At the BLYP level, a thin (100)-oriented layer of ZrAu<sub>2</sub> (with a thickness of about 7 Å) shows a density of states within about 0.2 eV of the Fermi level of 0.943 states/eV per atom. At the SCAN+rVV10 level, the (100) facet of HfZn<sub>8</sub> in I4/mmm, No. 139 (d<sub>slab</sub> = 8.3 Å) shows a density of states within about 0.2 eV of the Fermi level of 0.359 states/eV per atom. At the HSE level, the (100) surface of Ca2Pd2Bi in P4/mbm (7.8 Å film) (remark: doubtful) shows a density of states within about 0.2 eV of the Fermi level of 0.261 states/eV per atom. At the HSE level, the (11-20) facet of Ag<sub>2</sub>Cu<sub>7</sub> in P-31m, No. 162 (d<sub>slab</sub> = 9.1 Å) shows a density of states within about 0.2 eV of the Fermi level of 0.240 states/eV per atom. At the r²SCAN+SOC level, Ba<sub>2</sub>PtAuAl<sub>4</sub> in Amm2, No. 38 shows a density of states within about 0.2 eV of the Fermi level of 0.495 states/eV per atom. At the HSE level, the (010) facet of Ti<sub>3</sub>Mo<sub>2</sub>Pt in Cmmm, No. 65 (d<sub>slab</sub> = 13.2 Å) shows a density of states within about 0.2 eV of the Fermi level of 0.740 states/eV per atom. According to GGA-PBEsol, the (110) facet of Ti<sub>3</sub>Pt<sub>5</sub> in P4/mmm, No. 123 (d<sub>slab</sub> = 9.3 Å) has a density of states within about 0.2 eV of the Fermi level of 0.700 states/eV per atom. According to DFT-LDA, the (100) surface of Ti2Pd2In in P4/mbm (7.4 Å film) has a density of states within about 0.2 eV of the Fermi level of 1.242 states/eV per atom. At the HSE12s level, W2IrPt in P4/mmm shows a density of states within about 0.2 eV of the Fermi level of 0.454 states/eV per atom and a mean Fermi velocity of 5.664 10⁵ m/s. At the r²SCAN level, the (110) facet of Co<sub>4</sub>Ga<sub>3</sub>Ge in P4/mmm, No. 123 (d<sub>slab</sub> = 6.0 Å) shows a density of states within about 0.2 eV of the Fermi level of 0.562 states/eV per atom, a spin polarisation near the Fermi level of -11.01 % and a largest spin moment on one atom of 0.917 μB. At the GGA-PBEsol level, the (10-10) facet of Mg<sub>5</sub>Cu in P-62m, No. 189 (d<sub>slab</sub> = 13.8 Å) (remark: doubtful) shows a density of states within about 0.2 eV of the Fermi level of 0.437 states/eV per atom. According to HSE, Ti<sub>3</sub>VAl<sub>2</sub>N<sub>2</sub> in P3m1, No. 156 has a density of states within about 0.2 eV of the Fermi level of 0.400 states/eV per atom. At the HSE03 level, the (10-11) facet of Ta<sub>5</sub>Nb<sub>2</sub>Co<sub>6</sub> in R-3m, No. 166 (d<sub>slab</sub> = 4.2 Å) shows a density of states within about 0.2 eV of the Fermi level of 0.774 states/eV per atom, a spin polarisation near the Fermi level of -22.53 % and a largest spin moment on one atom of 1.825 μB. According to r²SCAN, the (110) facet of Ti<sub>4</sub>Al<sub>5</sub> in I4/mmm, No. 139 (d<sub>slab</sub> = 18.3 Å) has a density of states within about 0.2 eV of the Fermi level of 0.833 states/eV per atom. At the HISS level, the (100) facet of ZnAl in P4/nmm, No. 129 (d<sub>slab</sub> = 9.8 Å) (remark: doubtful) shows a density of states within about 0.2 eV of the Fermi level of 0.251 states/eV per atom. According to MS0, a thin (0001)-oriented layer of CrAl<sub>3</sub> (~9 Å thick, outermost Al replaced by In) has a density of states within about 0.2 eV of the Fermi level of 0.528 states/eV per atom, a spin polarisation near the Fermi level of -8.49 % and a largest spin moment on one atom of 3.239 μB. According to r²SCAN, the (110) facet of InSn in I4<sub>1</sub>/amd, No. 141 (d<sub>slab</sub> = 8.6 Å) (remark: doubtful) has a density of states within about 0.2 eV of the Fermi level of 0.471 states/eV per atom. According to DFT-LDA, a (111) film of Ir3Rh (about 9 Å thick) (remark: doubtful) has a density of states within about 0.2 eV of the Fermi level of 1.148 states/eV per atom. At the r²SCAN level, the (110) facet of WMn<sub>2</sub>Ga in Fm-3m, No. 225 (d<sub>slab</sub> = 4.1 Å) shows a density of states within about 0.2 eV of the Fermi level of 0.764 states/eV per atom, a spin polarisation near the Fermi level of -21.98 % and a largest spin moment on one atom of 3.537 μB. At the HSE level, the (11-20) facet of CaHg<sub>2</sub> in P6/mmm, No. 191 (d<sub>slab</sub> = 7.3 Å) (remark: doubtful) shows a density of states within about 0.2 eV of the Fermi level of 0.616 states/eV per atom. According to rev-vdW-DF2, a thin (100)-oriented layer of La<sub>2</sub>SnSe<sub>5</sub> (slab thickness of about 12 Å, indexed in the ordered cell, Se atoms nearest the surface replaced with S) has a density of states within about 0.2 eV of the Fermi level of 0.139 states/eV per atom. According to DFT-LDA, the (101) surface of Fe5Pt4Pd in P4/mmm (10.6 Å film) has a density of states within about 0.2 eV of the Fermi level of 0.895 states/eV per atom, a spin polarisation near the Fermi level of -51.57 % and a largest spin moment on one atom of 3.157 μB. At the vdW-DF-cx level, the (110) facet of FeRh<sub>2</sub>In in Fm-3m, No. 225 (d<sub>slab</sub> = 8.7 Å) shows a density of states within about 0.2 eV of the Fermi level of 0.558 states/eV per atom, a spin polarisation near the Fermi level of -49.75 % and a largest spin moment on one atom of 3.286 μB. At the r²SCAN level, the (11-20) surface of LaIrAl2 in R3m (4.4 Å film) shows a density of states within about 0.2 eV of the Fermi level of 0.735 states/eV per atom. At the GGA-PBEsol level, a thin (100)-oriented layer of HfZrCoAs (slab thickness of about 10 Å, indexed in the ordered cell, As atoms nearest the surface replaced with Bi) shows a density of states within about 0.2 eV of the Fermi level of 0.773 states/eV per atom. According to AM05, the (001) surface of VNbO4 in C2/m (6.2 Å film) has a density of states within about 0.2 eV of the Fermi level of 0.529 states/eV per atom, a spin polarisation near the Fermi level of 99.95 % and a largest spin moment on one atom of 1.801 μB. At the GGA-PBEsol level, the (0001) surface of PuCl3 in P63/m (6.2 Å film) (remark: doubtful) shows a density of states within about 0.2 eV of the Fermi level of 2.330 states/eV per atom and a spin polarisation near the Fermi level of 100 %. According to r²SCAN+SOC, the (010) facet of Au<sub>2</sub>GaTe<sub>3</sub> in Cc, No. 9 (d<sub>slab</sub> = 13.1 Å) has a density of states within about 0.2 eV of the Fermi level of 0.485 states/eV per atom. At the r²SCAN level, the (101) facet of Pt<sub>4</sub>Pd<sub>5</sub>Ge<sub>4</sub> in I4/m, No. 87 (d<sub>slab</sub> = 11.1 Å) shows a density of states within about 0.2 eV of the Fermi level of 0.386 states/eV per atom. According to r²SCAN, the (100) facet of Hf<sub>2</sub>Zr<sub>3</sub>Rh<sub>3</sub> in Immm, No. 71 (d<sub>slab</sub> = 6.8 Å) has a density of states within about 0.2 eV of the Fermi level of 0.989 states/eV per atom. According to rev-vdW-DF2, the (10-10) facet of delafossite RhPdO<sub>2</sub> (d<sub>slab</sub> = 5.2 Å) has a density of states within about 0.2 eV of the Fermi level of 0.636 states/eV per atom. At the r²SCAN+rVV10 level, the (100) facet of ZrNi<sub>2</sub>Si<sub>2</sub> in I4/mmm, No. 139 (d<sub>slab</sub> = 11.2 Å) shows a density of states within about 0.2 eV of the Fermi level of 0.704 states/eV per atom.